Calculated properties

Compound, Space group, System, Theory, Remark, Result
PdAg2, Pnma, "(001) surface, 9.1 Å film", BEEF-vdW, doubtful, work function 4.73 eV
monoclinic AlCuSTe, "Cc, No. 9", "Bi dopant on a Te site, substitution level 1/8", DFT-PBEsol, -, net spin magnetisation per cell 0.989 Bohr magnetons; maximum atom-resolved spin moment 0.170 Bohr magnetons
triclinic K2B2S7, "P-1, No. 2", "neutral missing K atom, calculated in a cell of 44 atoms", DFT-PBEsol, doubtful: it relaxed to a cell whose proportions differ from the given one's by over 8%, net spin magnetisation per cell 0.821 Bohr magnetons; maximum atom-resolved spin moment 0.042 Bohr magnetons
tetragonal Sn2Ag2La, "I4/mmm, No. 139", "(100)-oriented surface, film 4.5 angstroms in thickness", DFT-HSE06, doubtful: it includes the strain energy of another functional's geometry, surface formation energy 0.94 J/m²
cubic ZnNi3C, "Pm-3m, No. 221", "Mg dopant on a Zn site, substitution level 1/8", DFT-PBEsol, -, substitution energy -0.68 eV
tetragonal Ga2ZnMgSr, "I-4m2, No. 119", -, DFT-PBEsol, -, volume per atom 21.4 Å3/atom
rhombohedral ordered InP0.375As0.625, "R3m, No. 160", "neutral O interstitial, 48-atom supercell, referenced to the pure elements", DFT-HSE06, doubtful: it includes the strain energy of another functional's geometry, formation energy E_f -1.36 eV
rhombohedral Sn2In2AuSb, "R-3m, No. 166", "neutral native Sn interstitial, 24-atom supercell, referenced to the pure elements", MS-B86bl, doubtful: it includes the strain energy of another functional's geometry, formation energy E_f 0.41 eV